First-principles data

Q: What does r2SCAN+rVV10 give for the reaction O-Sb(OEt)2* + H2O + H2O → O-Sb(OH)(OEt)* + EtOH + H2O (co-reactant's ligand exchange; following O-H* + Sb(OEt)3 → O-Sb(OEt)2* + EtOH; the grafted Sb is bonded to one O of the surface) on OH-terminated α-cristobalite SiO2(101), 4.9 single SiOH/nm² (surface cell area 1.63 nm²)?
A: The lower bound on the size of the imaginary frequency along the reaction coordinate at the TS is 696 cm⁻¹.

Task: estimate the r2SCAN+rVV10 result for the etch step Cl2(g) → Cl (on a further Ge) + Cl (on a further Ge), with the surface's Ge-Ge and Ge-Ge parted, and Ge-H formed (the first reaction of Cl2 near the Ge-Ge back bond of (*Ge)2GeCl2; once the site has reacted with 1 HCl) on (111) surface of germanium with every outermost atom terminated by a single hydrogen atom (1.25 nm² supercell) (remark: so low a frequency is only rough).
Answer: lower limit for the imaginary reaction-coordinate frequency of the activated complex 138 cm⁻¹

Task: estimate the r2SCAN+rVV10 result for the reaction O-H* + Ta(NMe2)5 → O-Ta(NMe2)4* + HNMe2 (first ligand exchange) on (OH + H)/Si(100)-(2×1) at one pair per dimer with all OH along the same edge of the row (1.18 nm² surface cell) (remark: so low a frequency is only rough).
Answer: lower limit for the imaginary reaction-coordinate frequency of the activated complex 197 cm⁻¹

Q: What does r2SCAN+rVV10 give for the reaction Zr(NEtMe)4 → Zr(NEtMe)3* + NEtMe* (dissociative adsorption) on bare α-Al2O3(0001) (1.37 nm² cell) (remark: so low a frequency is only rough)?
A: The lower limit for the imaginary reaction-coordinate frequency of the activated complex is 40 cm⁻¹.